Computed values

GGA-PBEsol predicts that Mg5ZnTe2SSe3 (space group P1) has an effective mass of electrons of 0.18 m_e.

HSE06 predicts that monoclinic Sr4AsI5 (space group C2/m) has a lowest optical-branch frequency at the BZ center (negative for an imaginary mode) of 27.51 cm⁻¹.